{"compound": "clean (110) surface of NiAl", "system": "surface Ni atom (bonded to H, 6 Al and 4 Ni; 0.1 Å below the adsorbate-free surface's top heavy atom; one of 2 alike) beside reacted H2Se (split into Se (on Al and Ni) and 2 × H (on Ni)), coverage 1.08 per nm²", "method": "r2SCAN ΔSCF on r2SCAN+rVV10 geometries", "remark": "its lab check passed, but had no case like this; other products may be lower", "Ni 2p3/2 binding energy (referenced to the Fermi level, calibrated to one measured line) [eV]": 852.72, "Ni 2p3/2 core-level shift with respect to the substrate line [eV]": -0.15, "initial-state Ni 2p3/2 chemical shift referenced to the substrate signal [eV]": -0.12, "final-state (screening) contribution to the Ni 2p3/2 binding energy shift from the substrate line [eV]": -0.03}